Simulation summary

HSE03 predicts that Mg2GeZnO4 (space group P4/mmm) has a calculated Eg of 0.00 eV.
DFT (PBE) gives intermetallic NbMo (space group Cmmm) (remark: without LO-TO splitting) a top zone-centre optical mode of 241 cm^-1.